Computed values

At the r2SCAN level, Li2Sb in P-62m shows a net moment of 0.00 μB/atom.